Calculated properties

Formula	Space group	System	Theory	Remark	Result
an O vacancy with added H near the interface of amorphous ZrO2 on amorphous Al2O3	-	1.8 Å into the amorphous ZrO2 from interface 1	r²SCAN	one site in one model; a lower structure may be missing; the passivant doesn't stay bonded at the defect; its depth differs with its charge; not checked against measurements	binding energy (positive if bound) relative to a free H atom (charge +2 before and after) 0.62 eV; binding energy (positive if bound) relative to a free H atom (Fermi level at the VBM of amorphous ZrO2) 4.06 eV; binding energy (positive if bound) relative to a free H atom (Fermi level at mid-gap of amorphous ZrO2) 2.06 eV
Hf(HF)NF3* dissociation into HfNF3* and HF* on the Hf/N-terminated HfN(100) surface	-	-	harmonic transition-state theory on rev-vdW-DF2	this method missed its lab check on barriers; freeing the products takes more than this barrier; a reactant or product has no intact minimum	log10 of the forward rate constant in s⁻¹ (200 °C) 7.9; log10 of the forward rate constant in s⁻¹ (300 °C) 8.8; log10 of the forward rate constant in s⁻¹ (400 °C) 9.4
GaP	F-43m	interstitial Ni at the Ga core of the 90° Shockley partial, Burgers vector 1/6⟨112⟩, line along ⟨110⟩, glide plane (111), core structure: glide set, with the double-period reconstruction, one defect per 15.4 Å of line	r²SCAN	not checked against measurements	transition level above the bulk valence band (+1/0, in the bulk) 0.22 eV
the aqueous cleavage of the Ge-O bond of Ge(OGeH3)(OH)2-OGeH3 (a cluster model of GeO2) by acid hydrolysis with H3O⁺	-	3 further explicit waters, etchant at 1 mol/L, associative path	PBE0-D3(BJ)/SMD//B3LYP-D4	this method missed its lab check; the change with temperature is unreliable; probably too high, as the hydronium must stay beside the bond	log10 of the Eyring rate per bond in s⁻¹ (80 °C, 1 mol/L of etchant) 4.2; log10 of the Eyring rate per bond in s⁻¹ (160 °C, 1 mol/L of etchant) 3.7
SiMe4 adsorbed on hydroxylated bixbyite In2O3(111), with 3.4 bridging OH per nm²	-	coverage 0.56 per nm², intact	r2SCAN+rVV10	-	shortest nonbonded distance from adsorbate H to surface In 2.67 Å
SiF2I2* dissociation to SiFI2* and F* on NiSi(010) with mixed Ni/Si termination (indexed with b < a < c)	-	-	rev-vdW-DF2	not checked against measurements	reaction energy (each species adsorbed separately) -1.23 eV
splitting of SiH3SiH2* into SiH3* and SiH2* on the silicon-terminated (110) face of Mo3Si already carrying 4.4 adsorbed chlorine atoms per square nanometer	-	1.35 nm² cell	harmonic transition-state theory on rev-vdW-DF2	this method missed its lab check on clean surfaces' barriers	log10 of the backward rate constant in s⁻¹ (300 °C, per site at unit coverages) 5.2
(010) surface of α-MoO3 with 7.0 HCl per nm² adsorbed on the clean surface	-	1.29 nm² cell	r2SCAN+rVV10	a rebuilt layer, which a real surface needn't reach; the slab may be too thin	shift of the vacuum level from the unmodified surface (against the potential deep in the slab) -0.67 eV
Mo(110)-(2×1)-O, 0.5 ML O in threefold hollow sites	-	one impact of a neutral 15 eV Ar atom, incident along the normal, aimed at a point 0.1 Å from the middle of the widest gap between the top atoms, on a line that passes 1.57 Å from Mo 0.1 Å below the top and 1.60 Å from Mo 0.1 Å below the top, slab at 0 K, depths below the host's highest atom, negative above it	r2SCAN molecular dynamics	one trajectory, not a mean	gain in potential energy (at 183.1 fs) 4.16 eV
a single F adatom on Re(0001)	-	-	PBEsol	not checked against measurements	adsorption energy from the free atom (negative if bound) -4.647 eV
interstitial hydrogen near the interface of SiO2 with Si0.75Ge0.25(110) pseudomorphically strained to Si	-	9.4 Å into the Si0.75Ge0.25 from interface 2, bonded to 1 Ge + 1 Si at charge +1, bonded to 1 Si at charge -1, Fermi level at the VBM of Si0.75Ge0.25, against H2 molecules	r²SCAN	one site in one model; its depth differs with its charge; not checked against measurements	formation energy (charge -1) 1.90 eV
In diffusion along the coincidence interface of Cu(111) with N-terminated TiN(111)	-	matched at 4:3 surface cells, rotated by 30°, TiN strained by -2.4% and -2.4%	PBEsol	the same calculation in r2SCAN missed its lab check; an idealized interface	activation energy including any defect formation (along [-101]) 1.07 eV; activation energy including any defect formation (along [1-21]) 1.07 eV; activation energy in the easiest direction minus the bulk's -0.73 eV; activation energy in the easiest direction minus the bulk's, plus the segregation energy -0.76 eV
cubic In3AlAs4	#215	Sc at the In position (Sc_In), an ordered alloy	HSE06	-	only stable charge 0.00 e
β-Ga2O3	C2/m	Al on Ga's site next to Be on Ga's site, charge +1, spin 1, on the Ga site with 4 O at a mean 1.84 Å and the Ga site with 6 O at a mean 2.00 Å, about C1 symmetry, nucleus: Be with 4 O at 1.59 to 1.80 Å, part of the defect, 1.8 Å from the atom with the most spin	DD-PBE0 on HSE06 geometries	-	isotropic ⁹Be hyperfine coupling a 3.05 MHz; axial ⁹Be hyperfine coupling b (A∥ = a + 2b) 0.64 MHz; quadrupole coupling eQVzz/h of ⁹Be -0.98 MHz; net spin on the atom (in its Voronoi cell) -0.014 electrons
glassy Zn2SiO4	-	reaction Zn-O + H2 → Zn-H + H-O of one molecule with one Zn-O bond, at one 3.36 Å bond picked for a low transition state, with the attacked Zn bonded to 3 O, and the leaving O to 1 Si and 2 Zn at angles of 65°, 113° and 139° to the bond	transition-state theory on r2SCAN+rVV10	not checked against measurements; a learned potential made the glass; other bonds change too; the search is unsure in glasses with a metal; reducing the cations instead may be far more favourable; the attacked bond doesn't fully break; a higher saddle may lie on the way; counted from a lower form of the glass; no tunnelling or back reaction	log10 of the rate per bond in s⁻¹ (in equilibrium with the gas at 1 bar, 400 °C) 6.1; log10 of the rate per bond in s⁻¹ (in equilibrium with the gas at 1 bar, 900 °C) 6.2
amorphous gallium-zinc oxide (1:1 Ga:Zn)	-	O atom (bonded to 2 Ga and 1 Zn; 3.28 Å from the defect) (the higher in coupling of 2 such) at an O vacancy (charge +2; the missing O was bonded to 2 Ga and 1 Zn; nearest metals Ga at 2.0 Å, Ga at 2.4 Å, Zn at 2.7 Å, Ga at 3.5 Å and Ga at 3.7 Å)	LAK on r2SCAN geometries	such values missed their lab check; a learned potential made the glass	quadrupole coupling C_Q of ¹⁷O 4.81 MHz
bilayer of GaSe-type In2SeTe (Te-In-In-Se from the bottom) on GaSe-type In2SeTe (Se-In-In-Te from the bottom) with its upper layer shifted 5/12 of the cell's long diagonal from AbbA AbbA stacking	-	sites lettered from the bottom, anions in capitals, AbbA BccB is at 1/3	r2SCAN+rVV10	not checked against measurements	energy relative to AbbA BccB stacking 10.73 meV per unit cell; interlayer spacing between the facing atomic planes 3.510 Å; electrostatic potential step (vacuum above minus below) -17.2 mV
the gas-phase dissociative ionization e⁻ + CoH(cod) → Co(cod)⁺ + H + 2 e⁻	-	cod: 1,5-cyclooctadiene	r2SCAN-D4//ωB97X-D3(BJ)	not checked against measurements; the double hybrid and the other functionals disagree; a ground state's spin is unsure	thermochemical threshold energy at 0 K 8.14 eV
amorphous Si2N2O surface bearing 1.7 NH2, 3.4 OH and 3.4 NH nm⁻²	-	C atom (bonded to O and 2 C) of intact adsorbed hexafluoroacetylacetone (enol), coverage 0.85 per nm²	PBEsol ΔSCF on r2SCAN+rVV10 geometries	not checked against measurements; one small patch, and a learned potential made the glass; the surface is metastable, as it has a lower form; at best metastable, as a reacted form is lower	core-level C 1s binding-energy shift (relative to C bonded to O and 2 C in gaseous Hhfac, 1.23, 1.43 and 1.54 Å from its heavy neighbours) -2.42 eV
tetragonal HfSiO4	#141	F-vacancy pair (F_O–V_O), charge 0, spin 1/2, about Cs symmetry, nucleus: O with 1 Si at 1.63 Å and 2 Hf at 2.13 to 2.24 Å, 2.97 Å from the atom with the most spin	r2SCAN on HSE06 geometries	this charge is never the stable one	net spin on the atom (in its Voronoi cell) 0.013 electrons
MgO	Fm-3m	F on O's site next to a vacancy of Mg, charge +1, spin 1, about Cs symmetry, nucleus: O with 6 Mg at 2.08 to 2.14 Å, 5.11 Å from the atom with the most spin, mean of 2 alike	HSE06	HSE06, which gave the structure, may spread the hole too far	principal ¹⁷O hyperfine value (smallest in size) 1.56 MHz; principal ¹⁷O hyperfine value (middle in size) 1.59 MHz; principal ¹⁷O hyperfine value (largest in size) -6.35 MHz; core-polarization part of the isotropic ¹⁷O hyperfine coupling 2.12 MHz
acidic hydrolysis of Si(OH)3-OH at the Si-O bond by H3O⁺ in aqueous solution	-	4 further explicit waters, etchant at 1 mol/L, associative path	DLPNO-CCSD(T)/CBS//B3LYP-D4 plus ωB97M-V/SMD solvation	this method missed its lab check; the change with temperature is unreliable; probably too high, as the hydronium must stay beside the bond	log10 of the Eyring rate per bond in s⁻¹ (80 °C, 1 mol/L of etchant) -0.1; log10 of the Eyring rate per bond in s⁻¹ (160 °C, 1 mol/L of etchant) 0.4
bilayer of GaSe-type Ga2SSe (Se-Ga-Ga-S from the bottom) on PtSe2 sliding from AbC AbbA to AbC BccB stacking	-	sites lettered from the bottom, anions in capitals, strained to a common lattice	rev-vdW-DF2	not checked against measurements; sensitive to the choice of valence shells	interlayer binding energy (in AbC AbbA stacking) 17.50 meV/Å²; sliding barrier (out of AbC AbbA stacking) 17.60 meV per unit cell; sliding barrier per area (out of AbC AbbA stacking) 1.483 meV/Å²; sliding barrier (out of AbC BccB stacking) 14.75 meV per unit cell; peak interlayer shear stress (out of AbC AbbA stacking) 365 MPa
In-Ga-Zn oxide (amorphous, 1:4:1 metal atomic ratio)	-	O atom (bonded to 3 Ga; 3.53 Å from the defect) at an O vacancy (charge 0; the missing O was bonded to 2 Ga and 1 Zn; nearest metals Ga at 1.5 Å, Ga at 1.6 Å, Zn at 2.7 Å, Ga at 3.0 Å and Ga at 3.5 Å)	r²SCAN	such values missed their lab check; a learned potential made the glass	quadrupole coupling C_Q of ¹⁷O 6.22 MHz; field-gradient asymmetry η 0.29
H2PO4⁻-mediated Ti–O bond scission in the TiO2 model cluster Ti(OH)3-OTi(OH)3 in water	-	3 further explicit waters, etchant at 1 mol/L, an alternative to the lowest path found, a path on which the metal first binds the new group	LC-ωPBE-D3(BJ)/SMD//B3LYP-D4	this method missed its lab check; the metal has fewer neighbors than in many solids, so may react far more easily than its film; the metal may hold too few waters; ωB97M-V's barriers on metals are below measured ones; forms with a further bridge, which can be much lower, were left out	Gibbs energy barrier at 25 °C (largest rise from the reactants or any minimum reached first) 51.3 kJ/mol
S on Si's site near the interface of pseudomorphic Si0.75Ge0.25 on Si(001)	-	2.1 Å into the Si from interface 1, at a site bonded to 4 Si	HSE06	one site in one model; shallow levels aren't counted	stable charge with the Fermi level at the VBM of Si0.75Ge0.25 2 e; stable charge with the Fermi level at the CBM of Si0.75Ge0.25 0.00 e
clean GaAs (110) facet	-	reaction Ga(C2H5)3(g) → Ga(C2H5)2* + C2H5* (dissociative adsorption; Ga(C2H5)2 goes to the As atom and C2H5 to the Ga atom) at two top atoms that face each other across a trough (bare Ga and bare As), 1.35 nm² cell	r2SCAN+rVV10	-	zero-point correction to the activation barrier (from the adsorbed state) -0.02 eV; zero-point correction to the transition-state energy (relative to the separated reactants) -0.03 eV; zero-point correction to the adsorption energy before reaction -0.01 eV; zero-point correction to the reaction energy (from the separated reactants to the product) 0.00 eV
monoclinic HfO2	P21/c	W on Hf's site next to interstitial H, net spin 1 μB at charge +2 and 2 μB at charge +1, in a metastable form at charge +1	r²SCAN	the spin is unsure; the pair isn't bound at some charges; the host also self-traps holes; from an extrapolated curve; such barriers missed their lab check, and real ones can be far lower	classical capture barrier from the configuration-coordinate curves (hole capture at charge +1) 0.85 eV
cubic Ga7AlAs8	#216	Cr at the Ga position (Cr_Ga), an ordered alloy, on the 4a site with 4 As neighbours at a mean 2.46 Å	r2SCAN with HSE06 band edges	this method missed its lab check on levels	zero phonon line (hole capture at charge -1) 0.88 eV; relaxation energy (hole capture at charge -1) 0.09 eV; emission width at 300 K (hole capture at charge -1) 0.16 eV
wurtzite GaN	#186	Fe-In pair (Fe_Ga–In_Ga), charge +1, spin 2, about Cs symmetry, nucleus: Ga with 4 N at 1.93 to 1.96 Å, 3.24 Å from the atom with the most spin, mean of 2 alike	PBEsol on HSE06 geometries	-	quadrupole coupling eQVzz/h of ⁶⁹Ga 11.3 MHz; net spin on the atom (in its Voronoi cell) 0.017 electrons
gaseous IrCp(CNMe)	-	name: (cyclopentadienyl)(methyl isocyanide)iridium	binary-encounter-Bethe (BEB) theory on G0W0 levels//ωB97X-D3(BJ)	not checked against measurements; a ground state's spin is unsure	total electron-impact ionization cross section at 8 eV 0.801 Å²; total electron-impact ionization cross section at 10 eV 2.59 Å²; total electron-impact ionization cross section at 12 eV 4.61 Å²; total electron-impact ionization cross section at 15 eV 8.03 Å²; total electron-impact ionization cross section at 20 eV 13.8 Å²; total electron-impact ionization cross section at 30 eV 21.8 Å²
rutile GeO2	P42/mnm	Si on Ge's site next to a vacancy of O, in its lowest form at each charge	HSE06	not checked against measurements	relaxation volume (charge 0) -0.7 Å³; slope of the formation energy with tensile biaxial strain in the (001) plane (charge 0) -130 meV/%; slope of the formation energy with tensile strain under uniaxial stress along [100] (charge 0) -36 meV/%